DFT results

aqueous oxidation of the Si-Si bond of Si(BH3⁻)(SiH3)(OH)-SiH3 (a cluster model of silicon with boron) by H2O2, 3 further explicit waters, etchant at 1 mol/L, one-step oxidation | LC-ωPBE-D3(BJ)/SMD//B3LYP-D4 (remark: this method missed its lab check; the change with temperature is unreliable) | log10(k$_{Eyring}$/s⁻¹) per bond at 80 °C with 1 mol/L etchant: -11.6
loss of one H atom from adsorbed CH$_3$CH$_2$CH$_2$CH to the Ir(111) surface, leaving CH$_3$CH$_2$CH$_2$C* and H* | rev-vdW-DF2 (remark: the saddle is mainly another motion than the bond's breaking) | d$_{TS}$(C-H), breaking bond: 1.13 Å | magnitude of the imaginary frequency at the transition state in the rigid-slab approximation: 38 cm^-1 | q$_{Bader}$(ads) at the TS: -0.15 e | E$_{ZPE}$(TS) − E$_{ZPE}$(IS): 0.00 eV
Bi_W in free-standing monolayer 2H-WSe$_2$ | r2SCAN+rVV10 (remark: such values missed their lab check) | (+/0) charge transition level above the VBM: 0.02 eV | (+/0) charge transition level below the CBM: 1.68 eV | vacuum-aligned ε(+1/0): -5.33 eV | (0/-) charge transition level above the VBM: 0.87 eV | (0/-) charge transition level below the CBM: 0.83 eV | vacuum-aligned ε(0/-1): -4.47 eV
two-atom system of uncharged Co and Br in free space, lowest electronic state found, relative to the separate atoms | scalar-relativistic LDA (remark: not checked against measurements) | interaction energy at a separation of 2 Å: -4.080 eV